DFT results

| Compound | Case | Method | Remark | Energy of adsorption, negative when adsorption is favorable [eV] |
|---|---|---|---|---|
| iPrOH adsorbed on α-cristobalite SiO2(101) with 2.4 OSiMe3 and 2.4 OH per nm² | coverage 0.61 per nm², intact | RPBE-D3//r2SCAN+rVV10 | not checked against measurements; one of several forms of this termination | -0.69 |